Computed values

crystal & case & method & remark & decadic logarithm of the uptake rate ratio r(Mo(110))/r(Si3N4) at 150 °C & decadic logarithm of the uptake rate ratio r(Mo(110))/r(Si3N4) at 250 °C & decadic logarithm of the uptake rate ratio r(Mo(110))/r(Si3N4) at 350 °C \\
\hline
adsorbate-free Mo(110) against non-crystalline Si3N4 with 4.3 NH2 and 4.3 NH per square nanometre & initial uptake of bis(ethylbenzene)molybdenum after the inhibitor 3-hexyne (100 Pa; a full layer wherever it stays), precursor at 10 Pa & transition-state theory on rev-vdW-DF2//r²SCAN+rVV10 (no better than guessing on published processes) & this method missed its lab check on sticking probabilities; first steps on ideal surfaces, not a film's selectivity; one patch of a glass that a learned potential made; the slab has a lower form; this approach missed its lab check on selectivity; uptake on Mo(110) is rough; uptake on Si3N4 is rough & -1.8 & -1.3 & -0.9 \\